Computed values

CoMn₅O₁₂ [C2/m], at a temperature of 300 K
functional: r2SCAN+U+rVV10
phonon frequency below which 50% of the heat is carried for a grain size of 100 nm: 180 cm⁻¹
phonon frequency below which 90% of the heat is carried for a grain size of 100 nm: 341 cm⁻¹

TlPrTe2 [R-3m]
functional: DFT-HSE06
intrinsic thermopower at 600 K: 291 μV K⁻¹
intrinsic thermopower at 900 K: 177 μV K⁻¹

Mn₂CrO₅ [P2/c]
functional: DFT-HSE06
electronic part of the relative permittivity (εel): 6.87
optical refractive index: 2.62
optical anisotropy Δn: 0.190
reflectance R (hν < Eg): 0.200
clamped-ion polarisability: 12.6 Å³ per formula unit

Al₂SbAs [P4̄m2], free carriers (electrons)
functional: PBEsol on HSE06 bands
μ_drift (∥ a, 300 K): 1700 cm2/V·s
μ_drift (∥ c, 300 K): 1600 cm2/V·s

antiperovskite Ca₃SnO [Pm3̄m]
functional: DFT-r2SCAN
specific heat c at room temperature: 0.460 J/(g K)

RbCd(NO₂)₃ [R3]
functional: DFT-r2SCAN
r.m.s. amplitude of thermal vibration of O along the c-axis at T = 298 K: 0.161 Å
298 K rms displacement ⟨u_⊥c²⟩^(1/2) of oxygen atoms: 0.159 Å

La2Hf2O5S2 [I4/mmm], holes
functional: r2SCAN with spin–orbit coupling
(PF/τ)_max (300 K, abs(S) ≥ 100 μV/K): 5.9 ×10¹⁰ W/(m K² s)

alpha-WO₃ [P4/ncc]
functional: DFT-r2SCAN
percent a-axis strain at 1% volumetric strain: 0.33
percent c-axis strain at 1% volumetric strain: 0.33

Lu2CCl2 [R-3m]
functional: HSE06 with spin–orbit coupling
intrinsic thermopower at 900 K: -610 μV K⁻¹

BaZrN₂ [P4/nmm]
functional: DFT-HSE06
electronic part of the relative permittivity (εel): 6.20
optical refractive index: 2.49
optical anisotropy Δn: 0.062
reflectance R (hν < Eg): 0.182
clamped-ion polarisability: 11.1 Å³ per formula unit

AsOF [Cc]
functional: r2SCAN+rVV10 and r2SCAN
single-crystal elastic constant C11: 46.3 GPa
single-crystal elastic constant C12: 1.3 GPa
single-crystal elastic constant C13: 1.8 GPa
single-crystal elastic constant C22: 23.4 GPa
single-crystal elastic constant C23: 12.1 GPa
single-crystal elastic constant C33: 60.5 GPa

AlPSe3S [P1], at 600 K
functional: r2SCAN+rVV10
phonon frequency below which 50% of the heat is carried for a grain size of 100 nm: 48 cm⁻¹
phonon frequency below which 90% of the heat is carried for a grain size of 100 nm: 136 cm⁻¹

alpha-Ni2P2O7 [P21/c]
functional: r2SCAN+U
shortest P–O bond length: 1.50 Å
shortest Ni–O bond length: 1.97 Å

LaNiB₃O₇ [Cmme], at a temperature of 600 K
functional: r2SCAN+U
a-axis phonon thermal conductivity κph: 6.3 W/m·K
lattice thermal conductivity κl in the b direction: 6.7 W/m·K
c-axis lattice thermal conductivity: 5.2 W/m·K

CaTi4O8 [P-1]
functional: r2SCAN+U
remark: without LO-TO splitting
ω_max(Γ): 677 cm⁻¹

BeSnAsP [I2₁2₁2₁], p-type conduction
functional: r2SCAN with spin–orbit coupling
remark: The undoped crystal's own electrons and holes change the coefficient by 10 μV/K or more up to 10¹⁸ per cm³ at 900 K, and the second set's often at heavier doping and lower temperature too. Those values hang on the gap, and on giving electrons and holes the same relaxation time. r2SCAN usually makes a gap too narrow. HSE06 gives these bands a gap of 1.33 eV
Seebeck coefficient at room temperature and a carrier concentration of 1e+18 cm⁻³: 357 μV K⁻¹
Seebeck coefficient at room temperature and a carrier concentration of 1e+19 cm⁻³: 193 μV K⁻¹
Seebeck coefficient at room temperature and a carrier concentration of 1e+20 cm⁻³: 99 μV K⁻¹
Seebeck coefficient at room temperature and a carrier concentration of 1e+21 cm⁻³: 38 μV K⁻¹

YCoF₅ [C2/c]
functional: r2SCAN+U
r.m.s. amplitude of vibration of yttrium parallel to the a axis at 298 K: 0.073 Å
root mean square displacement (RMSD) of Y along the crystallographic b axis at 298 K: 0.080 Å
r.m.s. amplitude of thermal vibration of Y along the c-axis at T = 298 K: 0.079 Å
r.m.s. amplitude of vibration of cobalt parallel to the a axis at 298 K: 0.077 Å
root mean square displacement (RMSD) of Co along the crystallographic b axis at 298 K: 0.082 Å
r.m.s. amplitude of thermal vibration of Co along the c-axis at T = 298 K: 0.083 Å

YFeW₂O₈ [P1̄], at a temperature of 300 K
functional: r2SCAN+U
frequency below which phonons contribute 50% of κL: 53 cm⁻¹
frequency below which phonons contribute 90% of κL: 260 cm⁻¹

In₃AlN₄ [Cm]
functional: DFT-r2SCAN
slope of Eg(T) at room temperature: -0.28 meV/K
band gap ZPR: -145 meV
band-gap renormalisation ΔEg at room temperature: -193 meV
change in band gap from 0 to 300 K: -48 meV
mean optical dielectric constant: 6.80

Ag₃GeF₇ [Cm]
functional: DFT-r2SCAN
remark: signs depend on the cell's orientation
ionic contribution to the Pockels coefficient r31: 4.20 pm/V
ionic contribution to the Pockels coefficient r33: 0.61 pm/V
ionic contribution to the Pockels coefficient r13: -0.38 pm/V
ionic contribution to the Pockels coefficient r51: -0.45 pm/V
ionic contribution to the Pockels coefficient r53: -0.32 pm/V
ionic contribution to the Pockels coefficient r23: -0.07 pm/V

Hf(AsO₄)F [C2/m]
functional: DFT-r2SCAN
frequency of the strongest IR mode: 743 cm⁻¹
infrared intensity IIR of the strongest IR-active phonon: 1116 km/mol
total integrated IR intensity: 5395 km/mol
highest polar LO phonon frequency: 1056 cm⁻¹

Sc(NH₃)Cl₃ [P1̄], p-type conduction
functional: HSE06 with spin–orbit coupling
Seebeck coefficient at 600 K and a carrier concentration of 1e+18 cm⁻³: 724 μV K⁻¹
Seebeck coefficient at 600 K and a carrier concentration of 1e+19 cm⁻³: 526 μV K⁻¹
Seebeck coefficient at 600 K and a carrier concentration of 1e+20 cm⁻³: 330 μV K⁻¹
Seebeck coefficient at 600 K and a carrier concentration of 1e+21 cm⁻³: 149 μV K⁻¹

InAlN₂ [Pmc2₁], free carriers (electrons)
functional: HSE06 with spin–orbit coupling
Seebeck coefficient at 600 K and a carrier concentration of 1e+18 cm⁻³: -390 μV K⁻¹
Seebeck coefficient at 600 K and a carrier concentration of 1e+19 cm⁻³: -202 μV K⁻¹
Seebeck coefficient at 600 K and a carrier concentration of 1e+20 cm⁻³: -65 μV K⁻¹

ZnCN₂ [R3̄m], free carriers (electrons)
functional: HSE06 with spin–orbit coupling
Seebeck coefficient at 600 K and a carrier concentration of 1e+18 cm⁻³: -626 μV K⁻¹
Seebeck coefficient at 600 K and a carrier concentration of 1e+19 cm⁻³: -428 μV K⁻¹
Seebeck coefficient at 600 K and a carrier concentration of 1e+20 cm⁻³: -235 μV K⁻¹
Seebeck coefficient at 600 K and a carrier concentration of 1e+21 cm⁻³: -81 μV K⁻¹